Simulation summary

## Pt5Au4 [I4/mmm]
the bands' velocities (r²SCAN, with PBEsol's spin-orbit correction) results
plasma energy in r2SCAN, with any correction for spin-orbit coupling: 4.85 eV

## YPtGa [Pnma]
the bands' velocities (r²SCAN, with PBEsol's spin-orbit correction) results
plasma energy in r2SCAN, with any correction for spin-orbit coupling: 3.70 eV

## La3Ta2N6 [I4/mmm]
the bands' velocities (r²SCAN, with PBEsol's spin-orbit correction) results
plasma energy in r2SCAN, with any correction for spin-orbit coupling: 2.71 eV

## Nb4SnC2 [Cmcm]
the bands' velocities (r²SCAN, with PBEsol's spin-orbit correction) results
plasma energy in r2SCAN, with any correction for spin-orbit coupling: 2.97 eV

## TaNbMo [Fmm2]
the bands' velocities (r²SCAN, with PBEsol's spin-orbit correction) results
plasma energy in r2SCAN, with any correction for spin-orbit coupling: 7.52 eV

## HfTa2C3 [Immm]
the bands' velocities (r²SCAN, with PBEsol's spin-orbit correction) results
plasma energy in r2SCAN, with any correction for spin-orbit coupling: 6.77 eV

## Hf3ZrN4 [Pm-3m], spin-orbit: if heavy
the bands' velocities (r²SCAN, with PBEsol's spin-orbit correction) results
plasma energy in r2SCAN, with any correction for spin-orbit coupling: 8.98 eV

## SbTeSe4 [P2/m]
the bands' velocities (r²SCAN, with PBEsol's spin-orbit correction) results
plasma energy in r2SCAN, with any correction for spin-orbit coupling: 2.41 eV

## Y2Th [R-3m]
the bands' velocities (r²SCAN, with PBEsol's spin-orbit correction) results
plasma energy in r2SCAN, with any correction for spin-orbit coupling: 3.82 eV

## Ta3W2Mo4 [P-3m1]
the bands' velocities (r²SCAN, with PBEsol's spin-orbit correction) results
plasma energy in r2SCAN, with any correction for spin-orbit coupling: 6.22 eV

## half-Heusler MgPdSb [F-43m]
the bands' velocities (r²SCAN, with PBEsol's spin-orbit correction) results
plasma energy in r2SCAN, with any correction for spin-orbit coupling: 6.05 eV

## Zr2SnGe3 [Pmma]
the bands' velocities (r²SCAN, with PBEsol's spin-orbit correction) results
plasma energy in r2SCAN, with any correction for spin-orbit coupling: 2.88 eV

## TaPt [P4/mmm]
the bands' velocities (r²SCAN, with PBEsol's spin-orbit correction) results
plasma energy in r2SCAN, with any correction for spin-orbit coupling: 6.37 eV

## Hf2MoTl [P4/mmm]
the bands' velocities (r²SCAN, with PBEsol's spin-orbit correction) results
plasma energy in r2SCAN, with any correction for spin-orbit coupling: 3.75 eV

## La5SiTe4 [I4/m]
the bands' velocities (r²SCAN, with PBEsol's spin-orbit correction) results
plasma energy in r2SCAN, with any correction for spin-orbit coupling: 3.76 eV

## CaHf3N4 [P6_3/mmc]
the bands' velocities (r²SCAN, with PBEsol's spin-orbit correction) results
plasma energy in r2SCAN, with any correction for spin-orbit coupling: 4.64 eV

## BiPd2Te2 [P6_3/mmc]
the bands' velocities (r²SCAN, with PBEsol's spin-orbit correction) results
plasma energy in r2SCAN, with any correction for spin-orbit coupling: 3.89 eV

## Ca3Pt3Al [Cmcm]
the bands' velocities (r²SCAN, with PBEsol's spin-orbit correction) results
plasma energy in r2SCAN, with any correction for spin-orbit coupling: 3.10 eV

## TaNbC2 [R-3m], spin-orbit: if heavy
the bands' velocities (r²SCAN, with PBEsol's spin-orbit correction) results
plasma energy in r2SCAN, with any correction for spin-orbit coupling: 7.24 eV

## Sc4SbTe3 [P-3m1], spin-orbit: if heavy
the bands' velocities (r²SCAN, with PBEsol's spin-orbit correction) results
plasma energy in r2SCAN, with any correction for spin-orbit coupling: 2.77 eV

## TiTa6Mo5 [Cmmm]
the bands' velocities (r²SCAN, with PBEsol's spin-orbit correction) results
plasma energy in r2SCAN, with any correction for spin-orbit coupling: 5.10 eV

## TaWC [P3m1]
the bands' velocities (r²SCAN, with PBEsol's spin-orbit correction) results
plasma energy in r2SCAN, with any correction for spin-orbit coupling: 5.74 eV

## Mg3TaIr4 [Im-3m], spin-orbit: if heavy
the bands' velocities (r²SCAN, with PBEsol's spin-orbit correction) results
plasma energy in r2SCAN, with any correction for spin-orbit coupling: 4.88 eV

## MgHg [Pm-3m]
the bands' velocities (r²SCAN, with PBEsol's spin-orbit correction) results
plasma energy in r2SCAN, with any correction for spin-orbit coupling: 8.93 eV

## LuCu4Be [R3m]
the bands' velocities (r²SCAN, with PBEsol's spin-orbit correction) results
plasma energy in r2SCAN, with any correction for spin-orbit coupling: 5.07 eV

## ZrTa2N [P4/nmm]
the bands' velocities (r²SCAN, with PBEsol's spin-orbit correction) results
plasma energy in r2SCAN, with any correction for spin-orbit coupling: 4.22 eV

## HfVIr [Cmcm], spin-orbit: if heavy
the bands' velocities (r²SCAN, with PBEsol's spin-orbit correction) results
plasma energy in r2SCAN, with any correction for spin-orbit coupling: 2.33 eV

## Mg3Ir2P2 [Cmcm]
the bands' velocities (r²SCAN, with PBEsol's spin-orbit correction) results
plasma energy in r2SCAN, with any correction for spin-orbit coupling: 1.94 eV

## Y2C2Te [C2/c]
the bands' velocities (r²SCAN, with PBEsol's spin-orbit correction) results
plasma energy in r2SCAN, with any correction for spin-orbit coupling: 1.78 eV

## OsSi [Pm-3m]
the bands' velocities (r²SCAN, with PBEsol's spin-orbit correction) results
plasma energy in r2SCAN, with any correction for spin-orbit coupling: 4.75 eV

## V4W3Al [Pmmm]
the bands' velocities (r²SCAN, with PBEsol's spin-orbit correction) results
plasma energy in r2SCAN, with any correction for spin-orbit coupling: 3.30 eV

## Lu2ZrN2 [Immm]
the bands' velocities (r²SCAN, with PBEsol's spin-orbit correction) results
plasma energy in r2SCAN, with any correction for spin-orbit coupling: 4.15 eV